{"formula": "Ti3C2N", "sg": "P-3m1", "xc": "MACE-MPA-0 (machine-learned potential)", "formation energy [eV/atom]": -1.20}
{"formula": "Sn3Ge8Si", "sg": "#156", "xc": "GFN1-xTB (tight binding)", "shear modulus (Hill average) [GPa]": 24.82, "Young's modulus (Hill average) [GPa]": 66.17, "elastic constant C11 [GPa]": 98.79, "elastic constant C12 [GPa]": 51.25, "elastic constant C13 [GPa]": 42.32, "elastic constant C33 [GPa]": 125.9}